First-principles data

Within DFT-PBEsol, rhombohedral ZnSiBiSb (space group R3m, rhombohedral) is found to have a modulus of elasticity in shear of 11 GPa and a Young's modulus of elasticity of 30 GPa.

orthorhombic ordered Ga0.5Al0.5N (space group Pna21, orthorhombic) was studied in HSE06 with spin-orbit coupling where it matters, at 300 K, where its density of states effective mass for electrons m_de with the HSE06 hybrid functional equals 0.27 m0.

Within HSE06 with spin-orbit coupling where it matters, over all directions, monoclinic Ta3O6N (space group Cm, monoclinic) is found to have a m_e* of 0.89 m0.

Mg2Ag5Sn (space group Pbam) was studied in r2SCAN+rVV10, where its modulus of elasticity in shear equals 23 GPa and its Young's modulus of elasticity equals 63 GPa.

the (0 1 1) triclinic ZrSr4N4 surface (space group P-1, triclinic) was studied in DFT-r2SCAN, where its ionization potential equals 1.9 eV.

Within QSGW, Mg2Al2Se5 (space group P-3m1) is found to have a minimum vertical gap E_g,dir in qsGW of 3.20 eV.

Within RPA, on RPBE's structures, the (0001) rhombohedral Pd6Ca2Sb surface (space group R-3m, rhombohedral) (sites: 1) is found to have a RPA adsorption energy of H of -0.66 eV.

Within the study of a defect (r2SCAN, against HSE06's band edges), a lithium dopant on a zinc site (Li_{Zn}) in orthorhombic ordered Hg0.25Zn0.75S (space group Pmn21, orthorhombic) is found to have a defect formation energy for a midgap Fermi level, minimized over the allowed atomic chemical potentials of 0.07 eV.

orthorhombic indium oxide (In2O3) (space group Pnma, orthorhombic) was studied in DFT-r2SCAN, where its crystal density equals 7.78 g/cm³, its formation energy with respect to competing phases equals 223 meV atom⁻¹ and its E_coh equals 4.29 eV per atom. Experimentally, In2O3 (D5_3, Ia-3) has a density of 7.179 g/cm³. Experimentally, In2O3 (Ia-3) has a cohesive energy of 4.49 eV per atom.

Within r2SCAN+rVV10, tetragonal perovskite cesium lead iodide dibromide (space group P4/mbm, tetragonal) is found to have a cell volume per atom of 42 Å³ per atom.

Within DFT-PBEsol, monoclinic Ga3Ba3N5 (space group C2/c, monoclinic) is found to have a compression modulus of 84 GPa.

Within r2SCAN+rVV10, tetragonal zirconium silicon sulfide (ZrSiS) (space group P4/nmm, tetragonal) is found to have an E_f of -1.4 eV per atom.

Within r2SCAN+U, rhombohedral LiCrC2O6 (space group R-3, rhombohedral) (remark: the magnetic order is undecided) is found to have a highest magnetic moment on any atom of 2.48 Bohr magnetons, a saturation magnetic polarisation J_s of 0.39 T and an energetic preference for ferromagnetism over the lowest-lying alternative ordering of 0.0 meV per magnetic atom.

Within DFT-r2SCAN, orthorhombic Pd9Si2 (space group Pnma, orthorhombic) is found to have a cell volume per atom of 15 Å³ per atom.

Within DFT-PBEsol, β-tungsten is found to have a magnetic moment per atom of 0.0 μB/atom.

Within DFT-HSE06, orthorhombic Fe2YBaO5 (space group Pmma, orthorhombic) is found to have an energetic preference for ferromagnetism over the lowest-lying alternative ordering of -161 meV per magnetic atom.

As2Te2S (space group R-3m) was studied in rev-vdW-DF2, where its magnetic moment per atom equals 0.0 μB/atom.

Y5Al3 (space group P63/mcm) was studied in DFT-r2SCAN, where its E_f equals -0.3 eV per atom.

Y3InO (space group Pm-3m) was studied in r2SCAN+rVV10, where its crystal density equals 6.14 g/cm³, its formation energy with respect to competing phases equals -2 meV atom⁻¹, its E_coh equals 5.32 eV per atom and its DOS at E_F equals 0.56 per eV per atom.

Within DFT-r2SCAN, monoclinic ZrAgKS3 (space group P21/m, monoclinic) is found to have an E_f of -1.4 eV per atom.

cubic Sr3B2N4 (space group Pm-3m, cubic) was studied in DFT-r2SCAN, where its E_f equals -1.3 eV per atom.

monoclinic CoLi4SbO6 (space group C2, monoclinic) was studied in r2SCAN+U, where its cell volume per atom equals 9 Å³ per atom.

Within r2SCAN+rVV10, the (1 0 1) tetragonal Ag8Se surface (space group I4/mmm, tetragonal) is found to have a vacuum work function of 4.8 eV.

Within r2SCAN+U+rVV10, BiGaO4 (space group I41md) (no spin) is found to have a theoretical VBM–CBM gap of 0.0 eV.

Ta4W2Mo3 (space group P-3m1) was studied in DFT-r2SCAN, where its compression modulus equals 251 GPa.

hexagonal YLiGe (space group P-62m, hexagonal) was studied in r2SCAN+rVV10, where its modulus of elasticity in shear equals 52 GPa and its Young's modulus of elasticity equals 124 GPa.

Within the study of adsorption in HSE06+D4 (starting from r2SCAN's structures), the (2 1 0) monoclinic Ga2SrAs2 surface (space group P2/m, monoclinic) is found to have an E_ads of CO (HSE06+D4) of -0.40 eV.

Within DFT-r2SCAN, full-Heusler SnMnCu2 is found to have a modulus of elasticity in shear of 31 GPa and a Young's modulus of elasticity of 84 GPa.

tetragonal Zn15Hg8Mg8PbSe32 (space group P-4, tetragonal) was studied in HSEsol, where its cell volume per atom equals 25 Å³ per atom.

tetragonal ordered Hf0.5Ti1.5P (space group I4mm, tetragonal) was studied in DFT-r2SCAN, where its modulus of elasticity in shear equals 90 GPa and its Young's modulus of elasticity equals 228 GPa.

The (0001) surface of Y3ZrO6 (space group R-3) was studied in HSE06, as a correction to r2SCAN+rVV10 (remark: about 0.4 eV less on a face of like energy; the crystal distorts in a learned potential), where its ionisation potential at the HSE06 level equals 3.33 eV and its EA (HSE06, most stable surface) equals 2.90 eV.

cubic WYSrNaO6 (space group F-43m, cubic) was studied in DFT-r2SCAN, where its magnetic moment per atom equals 0.0 μB/atom.